Calculated properties

When the CH$_{3}$CHCH$_{2}$–TiSi$_{2}$(131) adsorption system (Strukturbericht C54 substrate, Si/Ti termination, Miller indices in the a < b < c setting) is calculated with optB88-vdW//rev-vdW-DF2 (remark: the same calculation in rev-vdW-DF2 missed its lab check on binding energies), the harmonic free energy of adsorption at 10 Pa (200 °C) is 0.10 eV, the harmonic free energy of adsorption at 10 Pa (300 °C) is 0.38 eV and the harmonic free energy of adsorption at 10 Pa (400 °C) is 0.66 eV.

We ran r2SCAN+rVV10 on Si_2O≡Si dangling bond near the Si(001)/Al$_{2}$O$_{3}$ interface (0.6 Å into the Si from interface 1, the upper (001) face of Si against Al2O3, total charge 0, reaction: among the atoms of Si-H + HCl, a step that breaks Si-H and O-H and forms Si-Cl, Al-O and H-H) (remark: one path at one site in one model; a more direct path may be much lower; the products have a lower arrangement; not checked against measurements) and found that its reverse barrier is 0.64 eV.

When interstitial Ga near the interface of amorphous HfO2 on amorphous In3GaZn2O8 (7.0 Å into the amorphous In3GaZn2O8 from interface 2, bonded to 4 O at charge +3) is calculated with HSE06 (remark: one site in one model; shallow levels aren't counted), the stable charge across the gap of amorphous In3GaZn2O8 is 3 e.

We ran LAK on r2SCAN geometries on a Ga atom (bonded to 5 O; 2.74 Å from the defect) at two interstitial H from a split H2 (charge 0; as one H on metal and a hydroxyl; the metals nearest to either H are In at 1.9 Å, Zn at 2.4 Å, Zn at 2.4 Å, Zn at 2.5 Å and Zn at 2.5 Å) in non-crystalline In–Ga–Zn oxide with [In]:[Ga]:[Zn] = 2:1:2 (remark: such values missed their lab check; a learned potential made the glass) and found that its quadrupole coupling C_Q of ⁷¹Ga is 12.0 MHz.

When a C atom (bonded to 3 H and C; one of 3 alike) of intact adsorbed dicobalt hexacarbonyl tert-butylacetylene on hydroxylated (-111) surface of monoclinic HfO$_{2}$ with 2.3 terminal and 2.3 bridging OH groups per nm² (coverage 0.76 per nm²) is calculated with HSE06 ΔSCF on r2SCAN+rVV10 geometries (remark: its lab check passed, but had no case like this; less sure, as electrons probably drifted into a level that the hole pulls down), the core-level C 1s binding energy (from the vacuum level of the adsorbate-free surface, calibrated to one measured line) is 290.40 eV.

When the band of the bend of SiH bonded to two Cl and Si (2 modes per cell) at the reacting site after the step SiHCl3(g) → SiHCl2* + Cl* (at two neighbouring top atoms (bare Si and bare Si)) on otherwise H-passivated (111) surface of Si (1.2 nm² cell) is calculated with rev-vdW-DF2 (remark: the product may have lower forms), the harmonic wavenumber (intensity-weighted mean) is 740 cm-1.

When amorphous indium zinc oxide (In:Zn = 2:1 in atomic ratio) with interstitial hydrogen (168-atom sample no. 4) is calculated with HSE06 (relaxed in HSE06) (remark: a learned potential made the glass; the activation energy is too high, to judge by measurements), the long-range migration barrier from the deepest site (charge +1) is 1.21 eV.

We ran r2SCAN on B substituting for Si at the Σ9 (221)[1-10] symmetric tilt grain boundary in fluorite CoSi2 (0.79 solute atoms per nm²) (remark: not checked against measurements) and found that its segregation energy from the same sort of site in bulk CoSi2 (negative if bound) (most stable site) is -1.17 eV.

When the (N$_{\mathrm{O}}$–V$_{\mathrm{O}}$) defect complex in rhombohedral LAO in R-3c (charge +3, C1 symmetry) is calculated with r2SCAN, the bond length N-O (at the defect) is 1.629 Å and the net spin moment is 0 μB.

When a surface Zn atom (bonded to 2 O and 3 F; 2.5 Å below the adsorbate-free surface's top heavy atom) beside reacted InMe3 (split into C2H6In (on F and O) and CH3 (on Zn)) on fluorinated wurtzite ZnO(10-10), with 11.9 F per nm² (coverage 0.75 per nm²) is calculated with r2SCAN on r2SCAN+rVV10 geometries (remark: the surface is metastable, as it has a lower form; other products may be lower), the Bader charge of Zn (ground state) is 1.40 e and the Bader charge of Zn (with the core hole, counting its charge) is 1.99 e.

We ran PBEsol on the band of the antisymmetric Si-O stretch of O bonded to two Si (one mode per cell) at the reacting site before the step O-SiMe3* + InMe3 → O-InMe2* + SiMe4 (earlier: SiMe3(NMe2) binds at O-H and loses NMe2 as HNMe2) on Q³ α-cristobalite SiO$_{2}$(101) surface (4.9 SiOH nm⁻²) (1.6 nm² cell) (remark: not checked against measurements) and found that its infrared intensity (per cell, field normal to the surface) is 310 km/mol.

When an In atom (bonded to 6 O; to 5 O without the defect; 3.40 Å from the defect) at an O vacancy holding one H (charge -1; as H on metal; the missing O was bonded to 3 Ga; nearest metals Ga at 2.0 Å, Ga at 2.0 Å, Ga at 2.6 Å, In at 3.2 Å and Ga at 3.3 Å) in indium gallium oxide (amorphous, 1 In per 2 Ga) is calculated with HSE06 on r2SCAN geometries (remark: such values missed their lab check, which had only other elements; a learned potential made the glass; metals trap two of the electrons, and in HSE06 such forms are almost never as stable as charge +1), the quadrupole coupling C_Q of ¹¹⁵In is -197 MHz.

When the surface reaction SiI$_{3}$CH$_{3}$(ad) → CH$_{3}$(ad) + SiI$_{3}$(ad) on Si-terminated MoSi$_{2}$(10-11) (hexagonal phase) is calculated with r2SCAN+rVV10//rev-vdW-DF2 (remark: the same calculation in rev-vdW-DF2 missed its lab check), the activation barrier from the adsorbed reactant is 1.78 eV and the energy of the transition state relative to the gas-phase reactant is 1.06 eV.

We ran PBEsol on adsorbed C* on the (110) facet of cubic ruthenium aluminide (RuAl) in Pm-3m (unreconstructed, with the step along [1-11], on the vicinal (5 4 -1) surface with terraces 10.9 Å wide, one C per 10.3 Å of step, with C in the terrace's middle, bonded to 2 Ru of the terrace) (remark: converged only to about 0.04 eV) and found that its change in the work function from the clean surface's is 0.13 eV.

When a near-interface Ga-O bond in amorphous SiO$_{2}$/β-Ga$_{2}$O$_{3}$(-201) (0.0 Å into the β-Ga2O3 from interface 1, total charge 0, reaction: Ga-O + H2O → Ga-OH + H-O) is calculated with r2SCAN+rVV10 (remark: one path at one site in one model; the bonds that change differ from those named; not checked against measurements), the forward barrier is 0.41 eV, the reverse barrier is 0.81 eV and the reaction energy (final less initial state) is -0.40 eV.

When HCN adsorbed on Si-terminated NbSi2(10-12) precovered with 2.0 N per nm² (1.53 nm² cell) is calculated with rev-vdW-DF2 (remark: this method missed its lab check on clean surfaces; the surface itself rearranges; the search may have missed a lower arrangement of the layer), the adsorption energy (negative if bound) is -2.11 eV and the change in adsorption energy from the clean surface (positive if weaker) is 0.07 eV.